DFT results

- CH3CH2CH2* → CH3CHCH2* + H* on Ir(100): harmonic transition-state theory on RPBE//rev-vdW-DF2 log10(kf/s⁻¹) at 200 °C 9.5, log10(kf/s⁻¹) at 300 °C 10.1, log10(kf/s⁻¹) at 400 °C 10.4, log10 kb (s⁻¹ per site, unit coverages) at 300 °C 6.3
- SiHOC(CF3)(CHC(CF3)(O))* → SiOC(CF3)(CHC(CF3)(O))* + H* on Cu(111): harmonic transition-state theory on optB88-vdW//rev-vdW-DF2 (remark: the same calculation in rev-vdW-DF2 missed its lab check on barriers; a lower path, on which other bonds change too, may exist) log10(kf/s⁻¹) at 200 °C 6.3, log10(kf/s⁻¹) at 300 °C 7.6, log10(kf/s⁻¹) at 400 °C 8.4, log10 kb (s⁻¹ per site, unit coverages) at 300 °C 9.8
- splitting of SiH3N(CH3)2* into N(CH3)2* and SiH3* on the silicon-terminated (10-12) face of NbSi2 already carrying 5.2 adsorbed iodine atoms per square nanometer, in-plane cell area 1.53 nm²: harmonic transition-state theory on optB88-vdW//rev-vdW-DF2 (remark: the same calculation in rev-vdW-DF2 missed its lab check on clean surfaces' barriers; an adsorbed state may be short-lived; the layer rearranges into a higher form than its reference, and a lower one may exist; may be too fast, as any rise to the separated fragments isn't counted; further bonds break past the saddle) log10(kf/s⁻¹) at 200 °C -4.1, log10(kf/s⁻¹) at 300 °C -1.4, log10(kf/s⁻¹) at 400 °C 0.6
- *SiHN(CH3)2 → *SiN(CH3)2 + *H on the Co/Si-terminated CoSi2(110) facet: harmonic transition-state theory on RPBE//rev-vdW-DF2 log10(kf/s⁻¹) at 200 °C 12.7, log10(kf/s⁻¹) at 300 °C 12.8, log10(kf/s⁻¹) at 400 °C 12.8, log10 kb (s⁻¹ per site, unit coverages) at 300 °C 9.1
- reaction Al(acac)* → Al* + acac* on Al/Cu-terminated θ-CuAl2(101), acac: acetylacetonate: harmonic transition-state theory on optB88-vdW//rev-vdW-DF2 (remark: the same calculation in rev-vdW-DF2 missed its lab check on barriers; DFT didn't follow the whole path) log10(kf/s⁻¹) at 200 °C 6.3, log10(kf/s⁻¹) at 300 °C 7.6, log10(kf/s⁻¹) at 400 °C 8.6, log10 kb (s⁻¹ per site, unit coverages) at 300 °C 8.0
- the reaction Hf(CH3O)(MeCp)2(NH2)* + H* → Hf(MeCp)2(NH2)* + CH3OH* on Hf/N-terminated HfN(100): harmonic transition-state theory on r2SCAN+rVV10//rev-vdW-DF2 (remark: the same calculation in rev-vdW-DF2 missed its lab check on barriers; the barrier may be too low, as DFT didn't follow the whole path; the barrier may be far too high, as the path may not begin at the reactant's lowest pose) log10 of the forward reaction rate per site in s⁻¹ at unit coverages and 200 °C -24.2, log10 of the forward reaction rate per site in s⁻¹ at unit coverages and 300 °C -17.6, log10 of the forward reaction rate per site in s⁻¹ at unit coverages and 400 °C -13.0, log10 kb (s⁻¹ per site, unit coverages) at 300 °C 1.4
- elementary step SiH2I2* → SiHI2* + H* on CoSi(100) (Co/Si termination, CH2CHCH2 precoverage 3.4 nm⁻²), in-plane cell area 1.17 nm²: harmonic transition-state theory on optB88-vdW//rev-vdW-DF2 (remark: the same calculation in rev-vdW-DF2 missed its lab check on clean surfaces' barriers; the layer rearranges into a higher form than its reference, and a lower one may exist; it may split as it lands) log10(kf/s⁻¹) at 200 °C 13.0, log10(kf/s⁻¹) at 300 °C 13.1, log10(kf/s⁻¹) at 400 °C 13.1
- surface reaction HCOOH* → HCO* + OH* on Ru(10-15) precovered with 1.8 PhEt/nm², 1.69 nm² cell, PhEt: ethylbenzene: harmonic transition-state theory on r2SCAN+rVV10//rev-vdW-DF2 (remark: the same calculation in rev-vdW-DF2 missed its lab check on clean surfaces' barriers; an adsorbed state may be short-lived) log10(kf/s⁻¹) at 200 °C 9.8, log10(kf/s⁻¹) at 300 °C 10.2, log10(kf/s⁻¹) at 400 °C 10.6
- MoI_ads → Mo_ads + I_ads on Mo5Si3(110), Si-terminated: harmonic transition-state theory on RPBE//rev-vdW-DF2 log10(kf/s⁻¹) at 200 °C -0.9, log10(kf/s⁻¹) at 300 °C 1.5, log10(kf/s⁻¹) at 400 °C 3.2, log10 kb (s⁻¹ per site, unit coverages) at 300 °C 6.1
- the reaction Al(CH3CH(CH2)CH3)Cl* → Al(CH3CH(CH2)CH3)* + Cl* on Al-terminated NiAl(100): harmonic transition-state theory on rev-vdW-DF2 (remark: this method missed its lab check on barriers) log10(kf/s⁻¹) at 200 °C 11.5, log10(kf/s⁻¹) at 300 °C 11.7, log10(kf/s⁻¹) at 400 °C 11.9, log10 kb (s⁻¹ per site, unit coverages) at 300 °C 7.1
- reaction Rh(C2H4)2(acac)* → Rh(C2H4)(acac)* + C2H4* on Rh(111) precovered with 7.6 CO per nm², 1.57 nm² cell, acac: acetylacetonate: harmonic transition-state theory on r2SCAN+rVV10//rev-vdW-DF2 (remark: the same calculation in rev-vdW-DF2 missed its lab check on clean surfaces' barriers; the barrier may be far too high, as the path may not begin at the reactant's lowest pose; a lower path may have been missed; no saddle was found on the path; the slab's lower magnetic state isn't used; may be too fast, as any rise to the separated fragments isn't counted) log10(kf/s⁻¹) at 200 °C 6.3, log10(kf/s⁻¹) at 300 °C 8.1, log10(kf/s⁻¹) at 400 °C 9.3
- reaction TiCpCl3* + H* → TiCl3* + CpH* on Si-terminated C54-TiSi2(111) precovered with 13.9 H per nm², in-plane cell area 1.36 nm²: harmonic transition-state theory on r2SCAN+rVV10//rev-vdW-DF2 (remark: the same calculation in rev-vdW-DF2 missed its lab check on clean surfaces' barriers; the surface itself rearranges; the barrier may be too high, as the path starts above the reactants' lowest state; the layer rearranges into a higher form than its reference, and a lower one may exist; may include a further rebuilding of the surface; only an estimate, as no saddle converged; may be too fast, as any rise to the separated fragments isn't counted; further bonds break past the saddle) log10 of the forward reaction rate per site in s⁻¹ at unit coverages and 200 °C -30.7, log10 of the forward reaction rate per site in s⁻¹ at unit coverages and 300 °C -23.1, log10 of the forward reaction rate per site in s⁻¹ at unit coverages and 400 °C -17.8
- cleavage of SiH3Cl* into SiH2Cl* + H* on a Mo3Si(110) slab terminated by Si and pre-covered by 3.7 PF3 per nm², in-plane cell area 1.35 nm²: harmonic transition-state theory on optB88-vdW//rev-vdW-DF2 (remark: the same calculation in rev-vdW-DF2 missed its lab check on clean surfaces' barriers; the layer rearranges into a higher form than its reference, and a lower one may exist) log10(kf/s⁻¹) at 200 °C 11.1, log10(kf/s⁻¹) at 300 °C 11.5, log10(kf/s⁻¹) at 400 °C 11.8, log10 kb (s⁻¹ per site, unit coverages) at 300 °C 9.8, log10 of the reactive uptake coefficient at 300 °C, excluding site blocking by the layer 0.0
- reaction AlH2(Cp)* → AlH2* + (Cp)* on Al-terminated Ni2Al3(10-11): harmonic transition-state theory on optB88-vdW//rev-vdW-DF2 (remark: the same calculation in rev-vdW-DF2 missed its lab check on barriers; an adsorbate's ring lies on the surface, and has nearly left its metal; an earlier saddle may be higher; no saddle was found on the path) log10(kf/s⁻¹) at 200 °C 12.0, log10(kf/s⁻¹) at 300 °C 12.6, log10(kf/s⁻¹) at 400 °C 13.0
- scission of surface-bound CH3N(CH)CH into surface-bound CH3NCH and CH on the Al/Ru termination of RuAl(110): harmonic transition-state theory on RPBE//rev-vdW-DF2 log10(kf/s⁻¹) at 200 °C 6.5, log10(kf/s⁻¹) at 300 °C 7.6, log10(kf/s⁻¹) at 400 °C 8.4, log10 kb (s⁻¹ per site, unit coverages) at 300 °C -0.3
- SiH2I2* → SiH2I* + I* on the Ni-terminated (100) surface of δ-Ni2Si (b < a < c setting) with 2.9 CH2CHCH2/nm² preadsorbed, in-plane cell area 1.05 nm²: harmonic transition-state theory on optB88-vdW//rev-vdW-DF2 (remark: the same calculation in rev-vdW-DF2 missed its lab check on clean surfaces' barriers; the layer rearranges into a higher form than its reference, and a lower one may exist; it may split as it lands; the barrier may be too high, as the path starts above the reactants' lowest state; the saddle has no imaginary mode on a rigid slab; the barrier may be too low, as DFT didn't follow the whole path) log10(kf/s⁻¹) at 200 °C 1.6, log10(kf/s⁻¹) at 300 °C 3.5, log10(kf/s⁻¹) at 400 °C 4.7
- the reaction Si3H8* → SiH3SiH2* + SiH3* on Si-terminated MnP-type RhSi(011) (axes b < a < c) precovered with 12.6 Si per nm², 1.58 nm² cell: harmonic transition-state theory on r2SCAN+rVV10//rev-vdW-DF2 (remark: the same calculation in rev-vdW-DF2 missed its lab check on clean surfaces' barriers; the search may have missed a lower arrangement of the layer) log10(kf/s⁻¹) at 200 °C 5.1, log10(kf/s⁻¹) at 300 °C 6.3, log10(kf/s⁻¹) at 400 °C 7.1, log10 kb (s⁻¹ per site, unit coverages) at 300 °C -4.3, log10 of the reactive sticking coefficient at 300 °C -5.6
- H elimination from Mo((CH3)3CN)2(N(CH3)2)2* to Mo((CH3)3CN)2(CH3NCH2)(N(CH3)2)* + H* on the Mo(321) slab precovered by 5.4 CO species per nm², in-plane cell area 1.67 nm²: harmonic transition-state theory on optB88-vdW//rev-vdW-DF2 (remark: the same calculation in rev-vdW-DF2 missed its lab check on clean surfaces' barriers; the barrier may be far too high, as the path may not begin at the reactant's lowest pose; may be too fast, as any rise to the separated fragments isn't counted) log10(kf/s⁻¹) at 200 °C 3.1, log10(kf/s⁻¹) at 300 °C 4.7, log10(kf/s⁻¹) at 400 °C 5.8, log10 of the reactive uptake coefficient at 300 °C, excluding site blocking by the layer 0.0
- reaction SiHCl3* → SiHCl2* + Cl* on Si-terminated PtSi(011) (axes b < a < c) precovered with 3.8 PF3 per nm², in-plane cell area 1.58 nm²: harmonic transition-state theory on optB88-vdW//rev-vdW-DF2 (remark: the same calculation in rev-vdW-DF2 missed its lab check on clean surfaces' barriers; the layer has a lower arrangement that the search missed; the barrier may be too high, as the path starts above the reactants' lowest state; the layer rearranges into a higher form than its reference, and a lower one may exist; the saddle is mainly another motion than the bond's breaking; may be too fast, as any rise to the separated fragments isn't counted) log10(kf/s⁻¹) at 200 °C 3.4, log10(kf/s⁻¹) at 300 °C 4.9, log10(kf/s⁻¹) at 400 °C 6.0, log10 of the reactive uptake coefficient at 300 °C, excluding site blocking by the layer -5.7
- the reaction SiH3OCH3* → SiH2OCH3* + H* on Si-terminated HfSi(210) (axes b < c < a): harmonic transition-state theory on rev-vdW-DF2 (remark: this method missed its lab check on barriers) log10(kf/s⁻¹) at 200 °C 12.4, log10(kf/s⁻¹) at 300 °C 12.6, log10(kf/s⁻¹) at 400 °C 12.7, log10 kb (s⁻¹ per site, unit coverages) at 300 °C 12.2, log10 of the reactive sticking coefficient at 300 °C 0.0
- CH3CH(CH2)NC(CH3)NCH(CH3)CH3* dissociation to CH3CH(CH2)NC(CH2)NCH(CH3)CH3* and H* on NiSi(010) with mixed Ni/Si termination (indexed with b < a < c): harmonic transition-state theory on optB88-vdW//rev-vdW-DF2 (remark: the same calculation in rev-vdW-DF2 missed its lab check on barriers) log10(kf/s⁻¹) at 200 °C 5.6, log10(kf/s⁻¹) at 300 °C 6.8, log10(kf/s⁻¹) at 400 °C 7.7
- conversion of adsorbed Mo(NH3)Br to adsorbed Mo(HBr)(NH2) on Mo/N-terminated β-Mo2N(001): harmonic transition-state theory on optB88-vdW//rev-vdW-DF2 (remark: the same calculation in rev-vdW-DF2 missed its lab check on barriers; the path's real top is probably higher; only an estimate, as no saddle converged) log10(kf/s⁻¹) at 200 °C -12.2, log10(kf/s⁻¹) at 300 °C -7.7, log10(kf/s⁻¹) at 400 °C -4.5, log10 of the reverse rate coefficient in s⁻¹ at 300 °C 5.0
- reaction Ti(CH3CH(CH2)O)* → Ti* + CH3CH(CH2)O* on Si/Ti-terminated Ti5Si3(0001): harmonic transition-state theory on optB88-vdW//rev-vdW-DF2 (remark: the same calculation in rev-vdW-DF2 missed its lab check on barriers; the barrier may be too low, as DFT didn't follow the whole path) log10(kf/s⁻¹) at 200 °C -1.6, log10(kf/s⁻¹) at 300 °C 0.9, log10(kf/s⁻¹) at 400 °C 2.7
- WF6* + SiH3* → WF5* + SiH3F* on W(110): harmonic transition-state theory on optB88-vdW//rev-vdW-DF2 (remark: the same calculation in rev-vdW-DF2 missed its lab check on barriers; an adsorbed state has a lower form, perhaps behind a barrier; DFT didn't follow the whole path) log10 of the forward reaction rate per site in s⁻¹ at unit coverages and 200 °C 12.7, log10 of the forward reaction rate per site in s⁻¹ at unit coverages and 300 °C 12.6, log10 of the forward reaction rate per site in s⁻¹ at unit coverages and 400 °C 12.6